Within r2SCAN, interstitial Co in monoclinic HfO2 (P21/c) (net spin 1 μB at charge +2 and 2 μB at charge +1) (remark: a lower electronic state was found; such values missed their lab check) is found to have a relaxation energy (charge +2, from the geometry of charge +1) of 1.18 eV, a Huang Rhys factor (charge +2, from the geometry of charge +1) of 24, an effective phonon energy (charge +2, along the +2/+1 configuration coordinate) of 44 meV, a relaxation energy (charge +1, from the geometry of charge +2) of 1.18 eV, a Huang Rhys factor (charge +1, from the geometry of charge +2) of 26 and an effective phonon energy (charge +1, along the +2/+1 configuration coordinate) of 40 meV.
Re on Si's site in β-Si3N4 (P63/m) (net spin 1 μB at charge +2 and 2 μB at charge +1) was studied in HISS (remark: such values missed their lab check), where its relaxation energy (charge +2, from the geometry of charge +1) equals 0.85 eV, its Huang Rhys factor (charge +2, from the geometry of charge +1) equals 19, its effective phonon energy (charge +2, along the +2/+1 configuration coordinate) equals 37 meV, its relaxation energy (charge +1, from the geometry of charge +2) equals 0.86 eV, its Huang Rhys factor (charge +1, from the geometry of charge +2) equals 19 and its effective phonon energy (charge +1, along the +2/+1 configuration coordinate) equals 37 meV.